At the PET-MAD-S 1.6 (machine-learned potential) level, orthorhombic CdHgZn4S2Te4 (space group C222, No. 21) shows a bulk modulus of 51 GPa.
At the DFT-r2SCAN level, orthorhombic ScZrNi2 intermetallic (space group Amm2, No. 38) shows a density of states within about 0.2 eV of the Fermi level of 0.670 states/eV per atom, a mean Fermi velocity of 3.419 10⁵ m/s, a Drude plasma energy (mean over directions) of 3.851 eV and a resistivity times mean free path, ρλ (mean over directions) of 13.53 10⁻¹⁶ Ω m².
According to PET-OMat-S (machine-learned potential), tetragonal CaAu2In2 intermetallic (space group I4/mmm, No. 139) has a formation energy of -0.50 eV per atom.
At the PET-MAD-S 1.6 (machine-learned potential) level, orthorhombic InAl4N5 (indium aluminum nitride) (space group Imm2, No. 44) (-2% biaxial strain in the (001) plane) shows an energy relative to the unstrained cell of 8.035 meV/atom and a mean in-plane stress, positive in tension of -5.810 GPa.